Computed values

formula & case & method & remark & IR intensity per cell summed over both in-plane directions [km/mol] \\
\hline
bare β-Ga2O3(010) & band of the symmetric C-H stretch of CH3 bonded to N (2 modes per cell) at the reacting site after the step SiMe3(NMe2) → SiMe3* + NMe2*, 1.4 nm² cell & PBEsol & not checked against measurements; the product may have lower forms; rough, from few k-points & 6.0 \\
β-Si3N4(0001) surface terminated with 6.0 NH2 and 6.0 NH per nm² & band of the bend of NH bonded to two Si (one mode per cell) at the reacting site after the step N-HfCl(NH2)2* + NH3 → N-Hf(NH2)3* + HCl (earlier: HfCl4 binds at N-H and loses Cl as HCl, then NH3 replaces the grafted group's Cl with NH2, releasing HCl (twice)), cell area 1.5 nm² & PBEsol & not checked against measurements; the product may have lower forms; rough, from few k-points & 390 \\